monocation [Ag(C6H5N3)(H2O)3]⁺ in water solution, roughly tetrahedral, singlet, ligand bound by 1 ring N, protonated at ring N; ligand, in any protonation state: benzotriazole | B3LYP-D4/C-PCM with no outer waters (remark: a structure keeps a stray imaginary mode) | Ag–N(ring) bond length: 2.210 angstrom | shortest Ag–OH2 bond length: 2.357 angstrom | length of the longest silver–water bond: 2.779 angstrom